Computed values

1. an isolated pair of neutral Ti and Ni atoms, lowest electronic state found, head-on collision, by centre-of-mass energy: scalar-relativistic MP2 (remark: not checked against measurements; far from CCSD(T), as second order isn't enough) distance of closest approach at 1 eV 1.404 Å, distance of closest approach at 3 eV 1.352 Å, distance of closest approach at 10 eV 1.257 Å, distance of closest approach at 30 eV 1.111 Å
2. heterostructure of monolayer SnS<sub>2</sub> on polar monolayer CuInP<sub>2</sub>Se<sub>6</sub>, √3×√3 on 1×1 cells, rotated by 30°, the polar layer strained to fit: r2SCAN+rVV10 (remark: not checked against measurements) equibiaxial strain in the CuInP<sub>2</sub>Se<sub>6</sub> layer -1.32 %, magnitude of the electrostatic potential step across a lone CuInP2Se6 layer on this lattice 0.375 V, equibiaxial strain in the SnS<sub>2</sub> layer 0.00 %
3. pristine surface of amorphous InGaZnO<sub>4</sub>, Ta atom (bonded to 5 N, and to O of the surface) of intact adsorbed Ta(NMe2)5, coverage 0.86 × 10¹⁴ cm⁻²: PBEsol ΔSCF on r2SCAN+rVV10 geometries (remark: not checked against measurements; one small patch, and a learned potential made the glass; partly dissociated, with a bond stretched by over 18%; at best metastable, as a reacted form is lower; a bond of the surface opens; less sure for a transition metal in a compound) core-level Ta 4f7/2 binding-energy shift (relative to Ta bonded to 5 N in gaseous Ta(NMe2)5) 1.22 eV
4. hexagonal MoTe<sub>2</sub>, Te-site C (C<sub>Te</sub>), under the most favourable growth conditions for the dopant, Δμ_C = 0 eV and Δμ_Te = -0.27 eV relative to the elemental phases: r2SCAN+rVV10 with HSE06 band edges (remark: not checked against measurements) defect formation energy of the 0 charge state for E<sub>F</sub> at the valence band edge 2.34 eV, defect formation energy of the -1 charge state for E<sub>F</sub> at the valence band edge 3.32 eV, midgap formation energy 2.34 eV